With HSE06, we obtain for the (110) surface plane of CoPt<sub>5</sub>Ni<sub>4</sub> (P4/mmm, tetragonal) (thickness t = 5.7 Å) (remark: doubtful) a work function of 4.8 eV.

Calculations on the (110) surface plane of CsCl-type CaHg (Pm-3m, cubic) (thickness t = 10.5 Å) with r²SCAN yield a surface energy of 0.7 J/m2.